Computed values

- one oxygen atom introduced into the amorphous WSi₂ structure, in one cell, at the highest saddle of the easiest endless path, with nearby atoms Si 1.71, Si 1.97, W 2.24 Å away: r2SCAN (remark: a learned potential made the glass) imaginary local-mode frequency of O with the host fixed, lowest of three 145 cm⁻¹, middle of the three O normal-mode frequencies in a rigid host 360 cm⁻¹, ω_max of the three O vibrational modes in the frozen-host approximation 629 cm⁻¹